According to PBEsol+D3(BJ), P_{N}⁰ (site 1 of 2) in Ga6N2P3As (P3m1) (supercell of 36 atoms) has a theoretical ε(lowest unoccupied) − ε(highest occupied) of 0.000 eV.

At the hybrid DFT (HSE06) level, a neutral O vacancy (next to 1 Al and 3 Mg) in MgLuAlO4 (R3m) (28-atom cell, from the pure elements) (remark: doubtful: it includes the strain energy of another functional's geometry) shows a formation enthalpy of 6.6 eV.